Relaxed structures from a DFT study of the reaction O-Zr(NMe2)3* + H2O → O-Zr(NMe2)2(OH)* + HNMe2 (co-reactant's ligand exchange; following O-H* + Zr(NMe2)4 → O-Zr(NMe2)3* + HNMe2; the grafted Zr is bonded to two O and one OH of the surface) on amorphous Ta2O5 with 4.7 OH per nm²

They can include metastable forms and reference structures, such as a clean host or a free molecule. Learned potentials proposed many of the starting structures, and made any amorphous part.

A slab (C4H24N2O67Ta24Zr), relaxed in r2SCAN+rVV10 with the first 49 atoms held:
122
Lattice="11.1278 0 0 -0.443 11.4116 0 0 0 27.5" pbc="T T F"
H 3.724 9.519 6
H 2.882 7.387 6.176
O 2.842 9.295 6.318
O 2.924 6.495 6.567
H 0.595 9.244 6.573
H 1.854 0.684 7.546
O 0.745 9.534 7.479
H 6.773 5.905 7.679
O 9.882 7.999 7.74
O 7.698 6.181 7.752
O 4.599 10.292 7.785
O 2.536 0.328 8.125
O 4.84 5.154 8.054
Ta 2.679 9.712 8.248
Ta 3.183 6.081 8.387
O 7.596 0.341 8.471
O 9.711 10.951 8.577
H 5.228 4.592 8.747
O 1.61 5.16 8.701
O 10.525 2.332 8.774
O 10.202 5.142 8.752
Ta 9.133 6.652 8.841
O 3.209 7.957 8.753
Ta 5.841 0.005 9.033
O 1.934 2.64 8.963
Ta 10.502 9.309 9.037
O 4.866 1.625 9.154
Ta 9.224 1.087 9.33
Ta 0.372 3.85 9.551
O 7.918 2.576 9.663
O 1.227 9.526 9.707
Ta 3.028 1.444 9.814
O 8.508 8.423 9.819
O 3.427 10.754 9.916
O -0.254 7.551 10.128
O 3.652 5.792 10.381
O 8.093 5.994 10.474
O 5.946 4.169 10.618
O 5.814 10.594 10.649
Ta 7.89 4.029 10.814
O 9.86 3.814 10.904
O 9.649 0.663 11.041
O 5.704 8.032 10.97
O 10.435 9.963 11.014
O 1.763 1.004 11.234
O 3.557 2.826 11.165
O 1.224 3.877 11.188
Ta 7.494 7.897 11.373
O 2.809 8.551 11.393
Ta 4.331 4.618 11.554
Ta 0.789 8.428 11.56
Ta 4.366 9.519 11.56
Ta 0.2 0.002 12.231
O -0.055 2.041 12.539
O 1.268 6.794 12.468
O 7.711 9.388 12.481
O 3.766 11.131 12.53
O 7.992 3.516 12.6
Ta 1.937 2.72 12.701
O 10.21 8.073 12.711
O 0.983 9.997 12.715
O 5.354 5.567 12.863
Ta 10.006 3.559 13.044
O 2.93 4.577 12.969
O 9.995 5.404 12.957
O 7.696 6.809 12.971
O 4.871 8.956 13.337
O 3.57 2.221 13.627
O 9.644 11.118 13.687
O 1.57 0.879 13.784
O 0.808 3.91 13.856
Ta 3.41 0.347 14.068
Ta 1.735 5.8 14.05
Ta 9.644 6.956 14.057
Ta 8.163 10.128 14.198
O 6.588 11.142 14.24
Ta 6.486 5.928 14.326
O 3.095 7.082 14.351
O 9.458 3.139 14.797
O 0.131 6.611 14.925
O 2.759 9.957 14.922
O 8.672 8.44 14.966
Ta 4.019 8.601 15
O 8.307 5.634 15.072
O 6.176 4.335 15.281
O 5.749 7.228 15.377
O 4.673 0.681 15.49
Ta 7.926 3.684 15.87
O 2.3 5.25 15.882
Ta 6.418 0.219 16.08
O 7.21 1.908 16.074
O 5.248 9.599 16.213
O 7.914 10.67 16.197
H 1.733 4.637 16.36
H 3.214 6.82 16.739
H 8.222 7.995 16.758
O 3.671 7.674 16.884
H 8.098 10.046 16.914
H 4.456 4.871 17.106
O 8.216 4.162 17.523
O 7.645 8.162 17.523
Zr 5.697 8.057 17.584
H 6.686 5.423 17.794
O 6.288 0.108 17.977
C 4.754 4.916 18.151
N 5.901 5.831 18.317
H 5.02 3.909 18.487
H 5.627 10.708 18.474
H 3.915 5.28 18.747
H 3.21 9.137 19.02
N 5.282 8.999 19.368
C 6.377 5.824 19.718
H 7.255 6.464 19.805
C 3.935 9.343 19.809
H 6.656 4.81 20.015
H 7.275 9.038 20.045
H 3.865 10.407 20.07
H 5.589 6.196 20.373
C 6.271 9.273 20.403
H 3.653 8.765 20.698
H 6.254 10.331 20.696
H 6.074 8.677 21.304

A slab (C4H24N2O67Ta24Zr), relaxed in r2SCAN+rVV10 with the first 49 atoms held:
122
Lattice="11.1278 0 0 -0.443 11.4116 0 0 0 27.5" pbc="T T F"
H 3.724 9.519 6
H 2.882 7.387 6.176
O 2.842 9.295 6.318
O 2.924 6.495 6.567
H 0.595 9.244 6.573
H 1.854 0.684 7.546
O 0.745 9.534 7.479
H 6.773 5.905 7.679
O 9.882 7.999 7.74
O 7.698 6.181 7.752
O 4.599 10.292 7.785
O 2.536 0.328 8.125
O 4.84 5.154 8.054
Ta 2.679 9.712 8.248
Ta 3.183 6.081 8.387
O 7.596 0.341 8.471
O 9.711 10.951 8.577
H 5.228 4.592 8.747
O 1.61 5.16 8.701
O 10.525 2.332 8.774
O 10.202 5.142 8.752
Ta 9.133 6.652 8.841
O 3.209 7.957 8.753
Ta 5.841 0.005 9.033
O 1.934 2.64 8.963
Ta 10.502 9.309 9.037
O 4.866 1.625 9.154
Ta 9.224 1.087 9.33
Ta 0.372 3.85 9.551
O 7.918 2.576 9.663
O 1.227 9.526 9.707
Ta 3.028 1.444 9.814
O 8.508 8.423 9.819
O 3.427 10.754 9.916
O -0.254 7.551 10.128
O 3.652 5.792 10.381
O 8.093 5.994 10.474
O 5.946 4.169 10.618
O 5.814 10.594 10.649
Ta 7.89 4.029 10.814
O 9.86 3.814 10.904
O 9.649 0.663 11.041
O 5.704 8.032 10.97
O 10.435 9.963 11.014
O 1.763 1.004 11.234
O 3.557 2.826 11.165
O 1.224 3.877 11.188
Ta 7.494 7.897 11.373
O 2.809 8.551 11.393
Ta 4.368 9.513 11.534
Ta 4.323 4.616 11.56
Ta 0.792 8.414 11.566
Ta -0.221 11.409 12.216
O 1.302 6.818 12.528
O 7.685 9.378 12.475
O 3.794 11.12 12.53
O -0.06 2.035 12.554
O 7.981 3.485 12.593
Ta 1.932 2.724 12.705
O 10.204 8.044 12.685
O 0.993 9.984 12.71
O 5.327 5.558 12.892
O 2.904 4.592 12.969
O 9.974 5.377 12.981
O 7.673 6.789 12.979
Ta 9.971 3.535 13.062
O 4.843 8.894 13.309
O 3.579 2.237 13.621
O 9.711 11.105 13.695
O 1.6 0.875 13.781
O 0.783 3.89 13.867
Ta 9.609 6.964 14.044
O 6.598 11.301 14.043
Ta 3.449 0.356 14.063
Ta 1.692 5.765 14.111
Ta 8.199 10.181 14.207
Ta 6.457 5.938 14.351
O 3.019 7.054 14.594
O 9.399 3.145 14.827
O 0.087 6.604 14.944
O 8.654 8.455 14.908
O 2.826 9.97 14.924
Ta 4.055 8.57 14.979
O 8.283 5.641 15.099
O 6.166 4.33 15.312
O 4.758 0.703 15.443
O 5.696 7.216 15.409
Ta 6.573 0.228 15.86
Ta 7.906 3.728 15.945
O 2.213 5.04 15.877
O 5.402 9.663 15.996
O 7.93 10.739 16.035
H 1.752 4.244 16.158
O 7.219 1.933 16.284
H 8.426 6.926 16.946
H 4.573 5.56 17.024
O 3.752 8.133 17.082
H 8.113 9.346 17.109
H 3.263 7.317 17.242
H 9.83 7.814 17.533
O 8.214 4.285 17.576
H 6.748 6.121 17.802
C 8.8 7.532 17.766
Zr 5.62 8.785 17.818
N 7.97 8.742 17.946
O 5.881 10.989 17.891
C 4.847 5.529 18.075
H 5.147 4.507 18.323
N 5.962 6.465 18.359
H 6.55 0.141 18.634
H 3.989 5.801 18.691
H 8.801 6.934 18.676
H 9.575 9.674 18.967
C 8.497 9.532 19.079
H 8.023 10.51 19.102
O 5.042 9 19.67
C 6.376 6.294 19.77
H 6.777 5.29 19.922
H 7.136 7.027 20.036
H 8.304 9.014 20.019
H 4.508 9.649 20.129
H 5.513 6.461 20.411
